Formula  Space group  Method  Effective mass of electrons [m_e]
cubic ordered LiZnAs0.75P0.25  P-43m  LAK  0.31